Computed values

Q: What does LAK on r²SCAN geometries give for a Ga atom (bonded to 4 O; 3.44 Å from the defect) at interstitial H (charge -1; as a hydroxyl; nearest metals Zn at 2.5 Å, Zn at 2.6 Å, In at 2.6 Å, In at 2.8 Å and Ga at 2.9 Å) in glassy InGaZnO4 (remark: such values missed their lab check; a learned potential made the glass; metals trap two of the electrons, and in HSE06 such forms are almost never as stable as charge +1; includes a lasting rearrangement of the glass)?
A: The NQCC C_Q for Ga-71 is -13.8 MHz.